DFT results

With rev-vdW-DF2, we obtain for the reaction RhF6* → RhF5* + F* on Si-terminated MnP-type RhSi(011) (axes b < a < c) precovered with 10.1 F per nm² (1.58 nm² cell) (remark: the layer has a lower arrangement that the search missed; the saddle has no imaginary mode on a rigid slab; a structure isn't fully relaxed; the surface itself rearranges; the layer rearranges into a higher form than its reference, and a lower one may exist; may include a further rebuilding of the surface) a Rh-F bond length in the transition state (breaking bond) of 2.33 Å, a net QTAIM charge on the adsorbate in the transition state of -2.62 e and a ZPE correction to the forward barrier of -0.03 eV.